Simulation summary

1. AlNiTcTi (space group No. 216), lattice parameters set to TiTcPtAl values: PET-OMat-S (machine-learned potential) shear modulus (Hill average) 70.34 GPa, Young's modulus (Hill average) 178.9 GPa, elastic constant C11 223.2 GPa, elastic constant C12 83.97 GPa, elastic constant C44 70.84 GPa, Poisson's ratio (Hill average) 0.271
2. C6H8O4 (space group No. 1), (010) in-plane biaxial strain of +2.4%: rVV10 (remark: doubtful) hole mass (harmonic mean over directions) 4.529 m_e